Computed values

hybrid DFT (HSE06) run on CsHSe, (100)-cut slab, ~10 Å thick, indexed on the ordered crystal's axes, outermost Cs replaced by Na finished: VBM depth below vacuum = 5.6 eV
SevenNet-l3i5 (machine-learned potential) run on Li2YO6I (R-3), (11-20) surface, 7.7 Å film finished: surface formation energy = 1.3 J/m²
DFT (r2SCAN) run on rock-salt HfC (Fm-3m, cubic), Ru_Hf, 1 of 16 replaced finished: energy of substitution = 4.5 eV
DFT (r2SCAN) run on tetragonal In3GaAs4 (P-4m2, tetragonal), Sn_In (site 3 of 3), 1 of 12 replaced finished: a-axis lattice constant = 4.255 angstrom, lattice parameter c = 24.12 angstrom, average bond length at the dopant site (4 nearest neighbors) = 2.668 angstrom, volume change per atom = 1.077 %